{"formula": "gaseous Fe(CO)3(OH2)", "case": "name: aquatricarbonyliron", "xc": "CCSD(T)//ωB97X-D3(BJ)", "remark": "not checked against measurements; spin-contaminated", "IE_v [eV]": 7.25, "EA_v [eV]": 0.46}
{"formula": "gaseous BMe2(CH2tBu)", "case": "name: dimethyl(neopentyl)borane", "xc": "CCSD(T)//ωB97X-D3(BJ)", "IE_v [eV]": 10.19, "adiabatic ionisation energy [eV]": 9.18}
{"formula": "gaseous BMe2(CH2SiMe3)", "case": "name: dimethyl(trimethylsilylmethyl)borane", "xc": "PBE0-D3(BJ)//ωB97X-D3(BJ)", "IE_v [eV]": 9.56, "adiabatic ionisation energy [eV]": 8.75}
{"formula": "gaseous CoCp(CO)(NMe3)", "case": "name: carbonyl(cyclopentadienyl)(trimethylamine)cobalt", "xc": "PBE0-D3(BJ)//ωB97X-D3(BJ)", "remark": "not checked against measurements; a ground state's spin is unsure", "IE_v [eV]": 6.15, "adiabatic ionisation energy [eV]": 5.73, "adiabatic EA with the anion optimized to a complex of weakly interacting fragments [eV]": 0.46}